According to ωB97X-D3(BJ), gaseous Ta(NEt)Br3⁻ (doublet, anion of: tribromo(ethylimido)tantalum) has a θ_max(Br–Ta–N) of 113 °.